DFT results

formula  space group  theory  remark  result
tetragonal Cd₂SiTe₄  I-42m  HLE17  doubtful  directional harmonic mean hole mass ⟨1/mh*⟩⁻¹ 0.676 mₑ
trigonal In₃Ga₃As₄P₂  P3m1  r²SCAN  -  directional harmonic mean hole mass ⟨1/mh*⟩⁻¹ 0.124 mₑ
tetragonal LiPbSb  P4/nmm  r²SCAN  -  directional harmonic mean hole mass ⟨1/mh*⟩⁻¹ 0.119 mₑ
tetragonal YCuS₂  P-42₁m  PBEsol  -  directional harmonic mean hole mass ⟨1/mh*⟩⁻¹ 1.121 mₑ; Voigt–Reuss–Hill shear modulus 29.35 GPa; polycrystalline Young's modulus (Hill) 78.97 GPa; elastic tensor component C11 117.2 GPa; elastic tensor component C12 76.69 GPa; elastic tensor component C13 67.53 GPa
monoclinic Rb₂KTlCl₄  P2/m  HLE16  doubtful  directional harmonic mean hole mass ⟨1/mh*⟩⁻¹ 3.290 mₑ
rhombohedral ordered ZnS₀.₄Se₀.₂Te₀.₄  R3m  AM05  -  directional harmonic mean hole mass ⟨1/mh*⟩⁻¹ 0.257 mₑ
trigonal ordered K₀.₅Na₀.₅AgSe  P-3m1  r²SCAN  -  directional harmonic mean hole mass ⟨1/mh*⟩⁻¹ 0.148 mₑ
cubic Cs₂SrMnBr₆  Fm-3m  r2SCAN+rVV10  -  directional harmonic mean hole mass ⟨1/mh*⟩⁻¹ 0.959 mₑ; largest local magnetic moment (spin contribution) 4.590 μB